Calculated properties

| compound | symmetry | system | method | distance from the C defect atom to the nearest Pd site of the perfect lattice [Å] |
|---|---|---|---|---|
| palladium monosilicide (PdSi) | Pnma | rearranged defect that replaces one Si with C | r²SCAN | 1.10 |